{"compound": "ZrTaVSi6", "space_group": "P2", "method": "BLYP", "formation energy [eV/atom]": -0.14}
{"compound": "BaSrAu2", "space_group": "P4/mmm", "method": "PBEsol", "formation energy [eV/atom]": -0.66}
{"compound": "Mo2GeSi3", "space_group": "P4/mmm", "method": "SCAN", "formation energy [eV/atom]": -0.37}
{"compound": "SrAgPd2Ga", "space_group": "I-4m2", "method": "PBEsol", "formation energy [eV/atom]": -0.42}
{"compound": "CaPtCu2", "space_group": "R3m", "method": "PBEsol", "formation energy [eV/atom]": -0.31}
{"compound": "Zr4SnC2Se", "space_group": "P-6m2", "method": "TPSS", "formation energy [eV/atom]": -1.15}
{"compound": "GdYIr3Ga", "space_group": "R3m", "method": "r²SCAN", "formation energy [eV/atom]": -0.88}
{"compound": "Ca6Sn2O", "space_group": "Fm-3m", "method": "r²SCAN", "formation energy [eV/atom]": -1.23}
{"compound": "MgTa2C", "space_group": "R3m", "method": "rSCAN", "remark": "doubtful: it includes the strain energy of another functional's geometry", "formation energy [eV/atom]": -0.37}
{"compound": "Hf2ZrTi3Nb3Ga3", "space_group": "Cmm2", "method": "HSE06", "formation energy [eV/atom]": -0.26}
{"compound": "Zr6AuGa", "space_group": "Pm-3", "method": "rSCAN", "formation energy [eV/atom]": -0.38}
{"compound": "ScAuS2", "space_group": "P3m1", "method": "PBEsol", "formation energy [eV/atom]": -1.10}